Calculations on the (11$\bar{2}$0) surface plane of ScAg$_{3}$In$_{2}$ (space group P$\bar{6}$2m) with r2SCAN yield a surface energy per unit area of 0.53 J/m2.

Calculations on Sr3Bi2Al2O3 (space group R32) with r2SCANh yield an average volume per atom of 24.4 Å³ per atom.

With r2SCAN+U, we obtain for Ca6CoCr5O24 (space group I-4m2) an average volume per atom of 13.6 Å³ per atom.

Calculations on brownmillerite-type Sr$_{2}$MnAlO$_{5}$ (ion: Cu, by: interstitial, directions: 1) with SCAN (on a learned potential's structures, which DFT didn't relax again where its forces were small, with any size correction from that potential's own relaxations) yield an E$_{m}$ (Cu_i, lowest-barrier path) of 0.5 eV.

Calculations on Fe$_{3}$B$_{2}$ (space group P4/mbm) with r2SCAN yield a site magnetic moment (max.) of 2.67 μ_B, a magnetisation μ$_{0M}$ of 1.90 T, a spin polarization ratio at the Fermi energy (absolute value) of 32 % and a FM stabilisation energy against the most favourable competing order of 125 meV per magnetic atom.

Calculations on Ir$_{2}$PbSn$_{3}$Ge$_{2}$ (space group P2$_{1}$/c) with r2SCAN yield a total magnetic moment per atom of 0.00 μ_B/atom.

With r2SCAN+rVV10, we obtain for BaLa2O2N (space group P-3m1) a ΔH$_{f}$ of -2.58 eV atom⁻¹.

Calculations on AsSe$_{2}$ (space group P2$_{1}$/c) with r2SCAN+rVV10 yield an average volume per atom of 25.7 Å³ per atom.

Calculations on the (001) surface plane of CoRhZnTe (space group P$\bar{4}$m2) with r2SCAN yield a surface energy per unit area of 0.08 J/m2.

With r2SCAN, we obtain for the (01$\bar{1}$2) surface plane of CaLaBiO$_{2}$F$_{4}$ (space group P3m1) a surface energy per unit area of 0.62 J/m2.

Calculations on MgSi$_{4}$C$_{4}$O (space group P$\bar{3}$m1) with an optimally tuned hybrid (PBE-based) yield a computed E$_{g}$^dir − E$_{g}$ (optimally tuned hybrid) of 1.27 eV, a tuned fraction of short-range exact exchange of 19.8 % and a spatial spread of the Wannier orbital on which the hybrid functional is tuned of 2.13 Å².

Calculations on K4MgS3 (space group P-1) with r2SCAN+rVV10 yield a ΔH$_{f}$ of -1.42 eV atom⁻¹.

With r2SCAN, we obtain for CdIn$_{2}$SnN$_{4}$ (space group Pmc2$_{1}$) an average volume per atom of 15.6 Å³ per atom.

With r2SCAN+rVV10, we obtain for MgHg2Cd8TcS12 (space group P1, triclinic) a site magnetic moment (max.) of 3.21 μ_B, a magnetisation μ$_{0M}$ of 0.00 T and a FM stabilisation energy against the most favourable competing order of -4 meV per magnetic atom.

Experiment gives LiFeO2 (cubic, Fm-3m) a density of 4.368 g/cm³ (single crystal). With HSE06, we obtain for lithium iron dioxide (space group Cmc2$_{1}$) a computed smallest valence-to-conduction band separation at the same k-point of 3.39 eV, a crystal density of 4.29 g/cc and a decomposition energy (negative if stable) of 46 meV atom⁻¹.

Calculations on LiTa$_{3}$N$_{4}$ (space group P$\bar{3}$m1) with r2SCAN yield a shear modulus G of 112 GPa and a Young's modulus of 286 GPa.